Simulation summary

r2SCAN+U gives CaLaCoO4 [I4mm, #107] a hole mass (in the ab plane) of 3.8 m_e and a hole mass (along c) of 17 m_e.

r2SCAN+rVV10 gives C12H12N2O2 [C2/c, #15] a hole mass (along a) of 5.0 m_e and a hole mass (along b) of 7.5 m_e.

r2SCAN+rVV10 gives Rb4Pm3TmS8 [R-3m, #166] a hole mass (in the ab plane) of 0.64 m_e and a hole mass (along c) of 4.0 m_e.

r2SCAN+rVV10 gives CoAu2(CN)8·8H2O [P-1, #2] a hole mass (along [101]) of 6.2 m_e.

r2SCAN predicts that MgAl3SiO6(BO3) [Pnma, #62] has a hole mass (along b) of 2.7 m_e, a hole mass (along a) of 12 m_e and a hole mass (along c) of 12 m_e.

r2SCAN+U+rVV10 predicts that K2TlMnBr6 [P-1, #2] has a hole mass (at 11° from b) of 1.2 m_e and a hole mass (at 11° from the normal to the bc plane) of 2.5 m_e.

r2SCAN+rVV10 gives CeSe2Br2 [C2/m] a hole mass (along [101]) of 1.1 m_e and a hole mass (along [10−1]) of 15 m_e.

r2SCAN gives Fr2MgF4 [I4/mmm, #139] a hole mass (in the ab plane) of 1.9 m_e.

r2SCAN gives Na2Pa2O5Cl2 [I4/mmm, #139] a hole mass (in the ab plane) of 0.65 m_e.

r2SCAN predicts that MgCdPtO4 [Imma, #74] has a hole mass (along c) of 1.6 m_e, a hole mass (along a) of 2.0 m_e and a hole mass (along b) of 3.1 m_e.

r2SCAN+rVV10 gives TmAgP2Se6 [P-31c, #163] a hole mass (in the ab plane) of 1.8 m_e and a hole mass (along c) of 1.5 m_e.

r2SCAN+rVV10 predicts that CeTe2Br2 [C2/m, #12] has a hole mass (at 3° from [101]) of 2.4 m_e, a hole mass (at 3° from [10−1]) of 6.8 m_e and a hole mass (along b) of 11 m_e.

r2SCAN predicts that Ca4Nb2O9 [P1, #1] has a hole mass (at 3° from [1−11]) of 1.9 m_e, a hole mass (at 10° from [110]) of 8.6 m_e and a hole mass (at 10° from [1−1−1]) of 16 m_e.

r2SCAN predicts that Ho2Si2O7 [Pnma, #62] has a hole mass (along b) of 2.5 m_e and a hole mass (along c) of 4.0 m_e.

r2SCAN+rVV10 gives Tl2HgPuSe4 [P2/m, #10] a hole mass (at 5° from [101]) of 0.30 m_e, a hole mass (along b) of 0.49 m_e and a hole mass (at 12° from [10−1]) of 4.7 m_e.

r2SCAN+rVV10 gives C4H10Cl2CuN2O4 [C2/c, #15] a hole mass (along b) of 3.3 m_e, a hole mass (at 3° from the normal to the bc plane) of 8.4 m_e and a hole mass (at 3° from c) of 45 m_e.

r2SCAN+rVV10 gives C17H13NO4Ti [P2_1, #4] a hole mass (along b) of 5.9 m_e and a hole mass (along a) of 7.9 m_e.

r2SCAN gives Pt(PO4)(OH) [P-1, #2] a hole mass (at 28° from [110]) of 1.3 m_e, a hole mass (at 11° from [1−10]) of 3.7 m_e and a hole mass (at 12° from c) of 10 m_e.

r2SCAN predicts that MgGa2HfO6 [R3, #146] has a hole mass (in the ab plane) of 4.9 m_e and a hole mass (along c) of 5.7 m_e.

r2SCAN predicts that CsH2BrF8 [C2/m, #12] has a hole mass (along b) of 3.5 m_e and a hole mass (at 7° from a) of 43 m_e.

r2SCAN predicts that Li3PdF6 [R-3] has a hole mass (along c) of 46 m_e.

r2SCAN+rVV10 predicts that C12H10Li2N4O10 [P2_1/m, #11] has a hole mass (along b) of 4.8 m_e and a hole mass (at 14° from c) of 5.3 m_e.

r2SCAN+rVV10 gives C10H13Cl2NO4 [P-1] a hole mass (along [10−1]) of 2.4 m_e, a hole mass (at 4° from [101]) of 7.4 m_e and a hole mass (at 3° from the normal to the ac plane) of 28 m_e.

r2SCAN+U+rVV10 gives Ni(BF4)2 [C2/c, #15] a hole mass (at 2° from c) of 23 m_e.

r2SCAN+rVV10 predicts that TlNpSe2Cl [P2_1/m, #11] has a hole mass (along b) of 1.5 m_e and a hole mass (along c) of 1.8 m_e.

r2SCAN predicts that NaCuZr2F11 [P-1, #2] has a hole mass (along [110]) of 8.8 m_e.

r2SCAN gives MnSc2Se4 [C2/m, #12] a hole mass (along b) of 0.34 m_e, a hole mass (at 2° from c) of 0.66 m_e and a hole mass (at 2° from the normal to the bc plane) of 1.2 m_e.

r2SCAN+rVV10 predicts that KRaCl3 [R-3] has a hole mass (in the ab plane) of 13 m_e and a hole mass (along c) of 11 m_e.

r2SCAN gives Na5CaH7 [Cmcm, #63] a hole mass (along a) of 2.6 m_e, a hole mass (along b) of 2.8 m_e and a hole mass (along c) of 5.2 m_e.

r2SCAN predicts that Ba2RuO5 [I4mm, #107] has a hole mass (in the ab plane) of 3.8 m_e and a hole mass (along c) of 3.0 m_e.

r2SCAN predicts that Sr10N5BrCl4 [R-3m] has a hole mass (in the ab plane) of 10 m_e.

r2SCAN predicts that Rb2HoYO4 [P-3m1, #164] has a hole mass (in the ab plane) of 2.5 m_e and a hole mass (along c) of 40 m_e.